When Ti incorporated on the Al sublattice next to Zr incorporated on the Al sublattice ($\mathrm{Ti_{Al}}$–$\mathrm{Zr_{Al}}$) in AlN (charge +1, spin 1/2, about Cs symmetry, nucleus: Al with 4 N at 1.86 to 1.90 Å, 3.23 Å from the atom with the most spin, mean of 2 alike) is calculated with DFT-HSE06 (remark: the isotropic part lacks core polarization), the isotropic component of the aluminum-27 hyperfine interaction is 4.46 MHz and the ²⁷Al dipolar hyperfine coupling b (A$_∥$ = a$_{iso}$ + 2b) is 0.77 MHz.

We ran DFT-HSE06 on Ga on Al's site next to Mg on Al's site in α-Al2O3 in R-3c (charge +2, spin 3/2, about C1 symmetry, nucleus: Al with 6 O at 1.83 to 2.00 Å, 2.0 Å from the atom with the most spin) (remark: the isotropic part lacks core polarization) and found that its isotropic component of the aluminum-27 hyperfine interaction is -13.3 MHz and its ²⁷Al dipolar hyperfine coupling b (A$_∥$ = a$_{iso}$ + 2b) is -0.04 MHz.